## C16H2Br2F10N4 (space group P-1), pressurized to 6 GPa
r2SCAN+D3(BJ) results
harmonic average of the effective mass of holes over crystal directions: 2.788 m0

## Co-Ni-Ga compound CoNi2Ga (space group P4/mmm), -2% isotropic strain within the (001) plane
SevenNet-l3i5 (machine-learned potential) results
remark: without LO-TO splitting
highest optical phonon frequency at Γ: 292 1/cm

## Ca4Zn2N2BiSb (space group P4/mmm), P4/mmm ordered phase, 100% dissimilar pairs
GGA-PBEsol results
mean density of states in a window of roughly ±0.4 eV centred on EF: 0.123 states/eV per atom
energy relative to the I4/mmm ordering: -0.881 meV/atom

## Al4As3N (space group Pm-3m)
r²SCAN results
mean density of states in a window of roughly ±0.2 eV centred on EF: 0.287 states/eV per atom

## Zn3PbHg2S6 (space group P1)
r²SCAN results
remark: doubtful
harmonic average of the effective mass of holes over crystal directions: 1.249 m0

## Ta-Fe-Ga compound TaFeGa5 (space group P4/mmm)
SOGGA results
volume: 14.9 Å3/atom

## MgCu2SiTe4 (space group Amm2)
r²SCAN results
volume: 28.0 Å3/atom

## Co-Pd compound Co5Pd2 (space group Immm), (110)-layered antiferromagnetic order
GAM results
theoretical Eg: 0.00 eV

## Ag4CuIn3 (space group P2/m)
GGA-PBEsol results
volume: 18.1 Å3/atom

## AgNaAl2Te4 (space group I-4), on the lattice of AgCuAl2Te4
GGA-PBEsol results
average nearest-neighbor distance: 2.600 Å
Na-site bond length averaged over the 4 nearest neighbours: 2.791 Å

## CsAgRuCl6 (cesium silver ruthenium chloride) (space group P312)
r²SCAN results
volume: 32.6 Å3/atom

## In4HgTe3 (indium mercury telluride) (space group P2/c)
LDA results
remark: doubtful: it includes the strain energy of another functional's geometry
ΔEf: -0.23 eV atom⁻¹

## UPdSb2 (space group P4/nmm), +3% biaxial strain in the (001) plane, other dimensions held
LDA results
mean density of states in a window of roughly ±0.4 eV centred on EF: 1.981 states/eV per atom
maximum local spin moment: 1.875 μB

## MoCo2Al3 (space group P4/mmm)
GGA-PBEsol results
volume: 12.5 Å3/atom

## defect chalcopyrite HgGa2Se4 (space group I-4), +1% uniaxial strain along [001]
PET-OMat-S (machine-learned potential) results
volume: 27.3 Å3/atom

## Hg4CdZnS2Se4 (space group Cm), +1.5% isotropic strain within the (100) plane
GGA-PBEsol results
strain energy: 2.615 meV/atom
average of the two in-plane principal stresses (tension taken as positive): 1.114 GPa

## Ba4SrSe4S (space group Immm)
r²SCAN results
ΔEf: -2.38 eV atom⁻¹

## TaRu (space group P4/mmm), +0.5% biaxial strain in the (100) plane
PBEsol+DMFT results
long-time d-shell moment in the paramagnet (maximum over sites): 0.092 μB
max. instantaneous d moment: 1.502 μB
mass enhancement factor: 1.074

## Zr-Co-Ni-Bi compound Zr2CoNiBi2 (space group P-4m2)
r²SCAN results
volume: 20.0 Å3/atom

## SrYAuS3 (strontium yttrium gold sulfide) (space group P21/m)
WC results
remark: doubtful: it includes the strain energy of another functional's geometry
ΔEf: -1.63 eV atom⁻¹

## ZnSiP2 (space group Pna21)
PET-OMAD-S (machine-learned potential) results
volume: 18.7 Å3/atom

## RuLaSbO6 (space group P312)
optPBE-vdW results
compression modulus: 133 GPa

## Ta-Rh-Co-Al compound TaRh3Co3Al (space group Amm2)
TM results
remark: doubtful: it includes the strain energy of another functional's geometry
ΔEf: -0.27 eV atom⁻¹

## ZrVCu2Ga4 (space group P4mm), +3% uniaxial strain along [100]
HSE results
theoretical Eg: 0.00 eV

## Hf3Zr2CrN6 (hafnium zirconium chromium nitride) (space group P2/m)
GGA-PBEsol results
remark: doubtful
net magnetic moment μ: 0.00 Bohr magnetons per atom

## EuCa6 (space group R-3)
r²SCAN results
ΔEf: 0.01 eV atom⁻¹

## FeOCl (space group P2/c)
rVV10 results
net magnetic moment μ: 0.00 Bohr magnetons per atom

## K2PbMo2O8 (space group R-3m), on the lattice of Tl2PbMo2O8
r²SCAN results
remark: doubtful
me*: 1.61 m0

## Fe-Pt-Ni compound FePtNi3 (space group Imm2)
PET-OMat-S (machine-learned potential) results
G_VRH: 83.09 GPa
Hill-averaged Young's modulus: 218.8 GPa
Voigt-Reuss-Hill Poisson ratio ν_VRH: 0.317
vL (polycrystal): 5.133 km/s
polycrystalline transverse sound velocity: 2.659 km/s
elastic Debye temperature θD: 386.3 K

## Al2GaN2As (space group P3m1)
GGA-PBEsol results
volume: 13.9 Å3/atom

## Sn2GeSe6 (space group R-3)
optPBE-vdW results
remark: doubtful: the gap is so narrow that the bands may be inverted
harmonic average of the effective mass of holes over crystal directions: 0.417 m0

## 1T-SiTe2, uniaxial strain ∥ [11-20]: +1.5%
r2SCAN+D3(BJ) results
lattice constant a: 3.765 Å
cell parameter along the c axis: 6.725 Å
crystal density: 5.629 g/cm^3
average nearest-neighbor distance: 2.703 Å
shortest Si–X distance (X in the first shell): 2.703 Å
longest center-to-vertex distance in the Si coordination polyhedron: 2.716 Å
lab value: unstrained SiTe2 (CdI2 type, P-3m1): density 4.39 g/cm³ (pycnometry)